1. BaMg2Si2 (I4/mmm), (103) surface: r2SCAN Ead (intact NH3, r2SCAN) -0.87 eV
2. Cd2Ir4B3 (#38): r2SCAN+rVV10 net magnetization 0.0 μB per atom
3. SrNa2GeO4 (#114): r2SCAN atomic volume 14 Å3/atom
4. Zn2Be4Ca3As6 (#164), gap: HSE06, wavelength: 589, thickness: 500: r2SCAN+rVV10 with independent particles and HSE06's gap, at 589 nm sub-direct-gap refractive index n(589 nm) 3.43, refractive-index anisotropy Δn at 589 nm (when below the direct energy gap) 0.164